DFT results

Sn migration along a Σ3 [1-10](112) symmetric tilt boundary of bcc-Mo
functional: RPBE
remark: the same calculation in r2SCAN missed its lab check
energy change on segregation from the lowest-energy site in bulk Mo (negative if energetically favourable): -0.25 eV